Crystal & Space group & Case & Method & Remark & Result \\
\hline
amorphous InGaZnO4 of low density (5.53 g/cm³) & - & O atom (bonded to 1 Ga and 2 Zn at 1.82 to 1.93 Å), defect-free, quenched sample 6 & r2SCAN meta-GGA & such values missed their lab check; a learned potential made the glass & ¹⁷O C_Q 4.63 MHz; η_Q 0.29 \\
amorphous In-Ga-Zn oxide (In:Ga:Zn = 5:1:6) & - & O atom (bonded to 4 In; 2.29 Å from the defect) at an O vacancy (charge +2; the missing O was bonded to 4 In; nearest metals In at 1.8 Å, In at 2.2 Å, In at 2.2 Å, In at 2.8 Å and In at 3.6 Å) & r2SCAN meta-GGA & not checked against measurements; a learned potential made the glass; includes a lasting rearrangement of the glass; without the cell's charged background, about 0.2 eV higher per unit of positive charge; with the core hole its sign may differ & initial-state O 1s binding energy relative to the average for oxygen in the defect-free film 0.24 eV; change in the atom's initial-state O 1s binding energy on introducing the defect 0.21 eV \\
pristine Ru(0001) & - & dicarbonyl(cyclopentadienyl)(ethyl)ruthenium adsorbed on a full inhibitor layer of acetic acid (bound by AcOH → C2H3O2* + ½ H2; 7.6 per nm²), 1.57 nm² cell, gas at 10 Pa & transition-state theory on r²SCAN+rVV10 & not checked against measurements; with estimated vibrations & log10 of the fractional coverage of physisorbed or chemisorbed intact molecules in equilibrium with the gas at 250 °C, not counting reactions -10.1 \\
bare a-Al2O3 & - & reaction Al* + SiCl4(g) → [1 Si in Al's place, with 1 Cl adsorbed]* + AlCl3(g) at a top Al atom (originally bonded to 3 O), 1.11 nm² cell & rev-vdW-DF2//r²SCAN+rVV10 & not checked against measurements; one patch of a glass that a learned potential made & energy of reaction for the conversion -1.26 eV \\
Si(100)-(2×1), with one H on each dimer atom & - & bis(cyclopentadienyl)dimethylhafnium adsorbed, 1.18 nm² cell & transition-state theory on rev-vdW-DF2//r²SCAN+rVV10 & not checked against measurements & lg(k_des/s⁻¹), molecular desorption, T = 150 °C 12.6 \\
amorphous SiO2 film surface with an areal OH density of 4.1/nm² & - & reaction Mo(C6H6)2 → Mo(C6H6)* + C6H6, 1.45 nm² cell, gas at 10 Pa & transition-state theory on HSE06-D3(BJ)//r²SCAN+rVV10 & r2SCAN+rVV10 missed its lab check on sticking probabilities; a lower path may exist; one patch of a glass that a learned potential made; the products lie above the transition state; the slab has a lower form; with estimated vibrations & decadic logarithm of the rate coefficient in s⁻¹ for reaction out of the adsorbed state at 250 °C -4.1 \\
InMe2(OiPr) adsorbed on bare Cu(111) & - & coverage 0.67 per nm², intact & rev-vdW-DF2 & the same calculation in r2SCAN+rVV10 missed its lab check; counts from the monomer, though the vapour can be largely dimers; at best metastable, as a reacted form is lower in r2SCAN+rVV10 & adsorption energy (negative if bound) -1.75 eV \\
free-standing HfO2 slab (parent phase: polar orthorhombic Pca21, orientation: (101), cation layers: 12) & - & polar axis c, with 3 H2O taken up on each face and 1 × (H⁺ taken off on the positive face and H⁺ added on the negative face) per 36 Å² cell & one-shot HSE06 on r²SCAN+rVV10 orbitals and geometries & this method missed its lab check; some molecules are loosely bound and turn easily; sensitive to the arrangement of H; the k-mesh can miss a band edge & ionisation energy I from bulk E_v at the surface with positive bound charge 7.72 eV; ionisation energy from the bulk band edge (polarisation's negative face) 6.54 eV \\
gaseous BMe(AsH3) & - & name: (arsine)(methyl)boron & r²SCAN-D4//ωB97X-D3(BJ) & a ground state's spin is unsure & singlet–triplet electronic energy gap (E_T − E_S) -0.18 eV \\
asymmetric 43.1° grain boundary (3 -15 5)/(13 -9 3) (Σ37) in fluorite NiSi2 & - & - & r²SCAN + Landauer transport & this method missed its lab check on pure metals' clean boundaries; a form of nearly equal energy has another resistance & ASR (area-specific resistance) 3.76 fΩ m²; mean electron reflection probability for incidence from the (3 -15 5) grain 66.6 %; mean electron reflection probability for incidence from the (13 -9 3) grain 67.6 %; area-normalised Landauer conductance, G/A 0.1786 ×10¹⁵ S/m² \\
an interstitial H2 molecule in amorphous Ga2O3 & - & mean over sites beside voids & HSE06 hybrid DFT & a learned potential made the glass; not checked against measurements & minimum ΔE‡ for H2 → M–H + OH in one hop (charge state 0) 0.91 eV; lowest single-hop migration barrier of H2 in charge state 0 1.38 eV \\
an antiparallel bilayer of PtS2 in AbC AcB stacking & - & at +4% biaxial strain, sites lettered from the bottom, anions in capitals & HSE06-D3(BJ) on r²SCAN+rVV10 geometries & not checked against measurements & dipole potential step (upper vacuum relative to lower vacuum) 97.5 mV \\
Al & Fm-3m & A step (close-packed, with a square microfacet) on the (111) surface, unreconstructed, one layer high, from the vicinal (335) surface with terraces 9.0 Å wide & DFT (PBEsol) & the same calculation in r2SCAN+rVV10 missed its lab check; not converged with the slab's thickness or the k-mesh & formation energy per step-edge period 266 meV; step formation energy β per unit length 93.6 meV/Å \\
regular O atom near the a-Al2O3/a-InGa3Zn2O8 interface & - & 1.2 Å into the amorphous Al2O3 from interface 1, total charge +1, reaction: O-H → H on another O, sought towards the channel's middle & r²SCAN + transition-state theory with a kT/h prefactor & one path at one site in one model; the reactants have a lower arrangement; not checked against measurements & log₁₀ of the forward reaction rate (s⁻¹) including zero-point energy at 125 °C 8.9; log₁₀ of the forward reaction rate (s⁻¹) including zero-point energy at 400 °C 10.8 \\
β-Si3N4 & P63/m & As on Si's site, net spin 0 μB at charge +1 and 1 μB at charge 0 & HSE06 + one-dimensional multiphonon theory & one charge is never the lowest (negative U); such values missed their lab check badly, and real capture can be far faster & hole capture cross-section σ_p at 300 K via direct multiphonon emission, defect charge q = 0 before capture 1.2e-21 cm²; hole capture cross-section σ_p at 150 K via direct multiphonon emission, defect charge q = 0 before capture 4.6e-22 cm²; hole capture cross-section σ_p at 450 K via direct multiphonon emission, defect charge q = 0 before capture 5.6e-21 cm²; C_p (300 K, direct multiphonon capture, defect charge q = 0 before capture) 1.4e-14 cm³/s; activation energy of the hole capture cross section near 300 K for charge state 0 0.07 eV \\
the aqueous cleavage of the Si-H bond of SiH(SiH3)2-H (a cluster model of silicon) by OH⁻ with N(CH3)4⁺ & - & 3 further explicit waters, etchant at 1 mol/L, its parts already together, associative path & ωB97M-V/SMD//B3LYP-D4 & this method missed its lab check; no saddle was found, so a constrained structure stands in for it & electronic energy of TS2 (Si-H bond cleavage) relative to the separated reactants 20.2 kJ mol⁻¹ \\